## zinc blende BN, defect pair of S replacing N and C replacing N, charge +1, spin 1/2, about Cs symmetry, nucleus: B with 3 N at 1.54 to 1.55 Å and 1 C at 1.70 Å, 1.7 Å from the atom with the most spin
HSE06 results
remark: in a test radical the isotropic part was over 25% off the all-electron value
principal ¹¹B hyperfine coupling constant of smallest magnitude: 9.15 MHz
middle ¹¹B hyperfine tensor eigenvalue (ordered by magnitude): 9.20 MHz
¹¹B principal hyperfine component A_zz (largest in magnitude): 52.6 MHz
core spin-polarisation contribution to the ¹¹B Fermi contact term: -14.7 MHz